Simulation summary

Compound; Space group; Case; Method; Remark; Result
TiAg; Fd-3m, No. 227; -; DFT-HSE06; -; theoretical band gap E_g 0.0 eV
Lu2S2Te; Immm, No. 71; -; rev-vdW-DF2; -; V/N 28 A^3/atom
Eu3SnZnTe5; R3m, No. 160; biaxial ε_∥ = -1.5%, (0001) plane; MACE-MPA-0 (machine-learned potential); -; "strain energy per atom 2.625 meV/atom; ⟨σ_∥⟩ (tension positive) -0.865 GPa"
TiMo5Ge2; P-4m2, No. 115; -; DFT-HSE06; doubtful: it includes the strain energy of another functional's geometry; formation energy -0.3 eV/atom
Ca4ZnPb2; R-3m, No. 166; -; N12; without LO-TO splitting; maximum zone-center phonon frequency (no LO-TO splitting) 182 1/cm
Li2MgI4; Cmmm, No. 65; -; DFT-PBEsol; -; bulk modulus 18 GPa
Sc3Se2S2; C2/m, No. 12; +2% axial strain in the [010] direction; DFT-r2SCAN; -; V/N 23 A^3/atom
SnBr2I2; C2/c, No. 15; -; DFT (LDA); -; harmonic mean of the directional hole effective masses 1.988 m_e
Ni6In2BiSb; P-6m2, No. 187; -; MACE-MPA-0 (machine-learned potential); -; V/N 16 A^3/atom
YSc2GaC; P4/mmm, No. 123; in the YSc2AlC lattice; DFT-r2SCAN; -; bulk modulus 90 GPa
CsTaAs2O8; C2/m, No. 12; biaxial ε_∥ = +1%, (010) plane; DFT-PBEsol; doubtful; electron effective mass m* 0.98 m_e
ZnIn3AsTe4; P1, No. 1; P1 atomic arrangement with 44% mixed pairs; PET-OMat-S (machine-learned potential); -; V/N 34 A^3/atom
V2MoSi; Ama2; -; SCAN; -; electronic density of states near the Fermi level (within about 0.2 eV) 0.705 states/eV per atom
Y4Pt3Ga; Pmm2; +2% biaxial strain in the (001) plane, other dimensions held; r2SCAN+SOC; -; electronic density of states near the Fermi level (within about 0.2 eV) 0.639 states/eV per atom
MnNi2In3; P4/mmm, No. 123; at 1.5 gigapascals; DFT-HSE06; -; V/N 16 A^3/atom
C8H7PO2; P21, No. 4; -; r2SCAN+D3(BJ); -; formation energy -0.2 eV/atom
Rh2AuGe; Fm-3m; -; vdW-DF3-opt2; -; formation energy -0.1 eV/atom
Sc4FeZn; P4/mmm, No. 123; -; PBEsol+DMFT; -; "long-time d-shell moment in the paramagnet (maximum over sites) 0.256 μ_B; largest instantaneous d-electron local moment 1.656 μ_B; quasiparticle mass renormalisation 1.069"
Mn3FeB3C; Pm; +2.4% biaxial strain in the (001) plane; AM05; -; "electronic density of states near the Fermi level (within about 0.2 eV) 0.512 states/eV per atom; DOS spin polarization near E_F -47.14 %; max. atomic spin moment m_s 1.682 μ_B"
SrTaNO2; Pmc21, No. 26; +2% axial strain along [010] at fixed cross-section; DFT-PBEsol; -; "median of the energy distribution of optical transitions 5.566 eV; strain energy per atom 4.385 meV/atom; uniaxial stress (tension positive) 5.478 GPa"
1T-stannic selenide; -; -; MS-PBEl; -; harmonic mean of the directional hole effective masses 0.447 m_e
CdHg2ZnS4; C2, No. 5; -; DFT-PBEsol; -; V/N 24 A^3/atom
SC16 gallium monoarsenide; Pa-3, No. 205; -3% axial strain in the [111] direction; DFT-PBEsol; -; "strain energy per atom 6.586 meV/atom; uniaxial stress (tension positive) -3.445 GPa"
Hf2Zr2S7Se; P3m1, No. 156; +2% axial strain in the [0001] direction; rev-vdW-DF2; -; electron effective mass m* 0.61 m_e
AgHgAl2O4; P-6m2, No. 187; in the AgAuAl2O4 lattice; DFT-r2SCAN; -; electronic density of states near the Fermi level (within about 0.2 eV) 0.354 states/eV per atom
NbRuCoGa; F-43m, No. 216; -; DFT (LDA); -; "electronic density of states near the Fermi level (within about 0.2 eV) 0.836 states/eV per atom; Fermi velocity averaged over the Fermi surface 2.255 10⁵ m/s; DOS spin polarization near E_F 28.48 %; max. atomic spin moment m_s 0.563 μ_B"
C7BrF4N; Pna21, No. 33; -; HSE06+D3; -; theoretical band gap E_g 4.4 eV
HfZrTaSe6; R3; -; rev-vdW-DF2; -; formation energy -1.1 eV/atom
CoNi4; I4/m, No. 87; -; MACE-MPA-0 (machine-learned potential); -; "elastic constant C44 143.1 GPa; ν_H 0.292; polycrystalline longitudinal sound velocity 6.365 km/s; v_t (polycrystal) 3.451 km/s; θ_D from the mean sound velocity 516.1 K"
PbSrPBr; R3m, No. 160; -; DFT-r2SCAN; -; electron effective mass m* 0.27 m_e
AuCd4; I4/m; on the lattice of AuAg4; WC; -; electronic density of states near the Fermi level (within about 0.2 eV) 0.283 states/eV per atom
AlB2-type tantalum diboride; -; in the MoB2 lattice; DFT-PBEsol; -; "elastic constant C13 270.1 GPa; elastic constant C33 531.8 GPa; elastic constant C44 264.2 GPa; ν_H 0.243; polycrystalline longitudinal sound velocity 7.339 km/s; v_t (polycrystal) 4.277 km/s"